First-principles data

Ga₂NbScSb₂ (Amm2, #38) by PBEsol => computed band gap 0.0 eV
In₂Zn₃ (R3̄m, #166) by vdW-DF-C09 => computed band gap 0.0 eV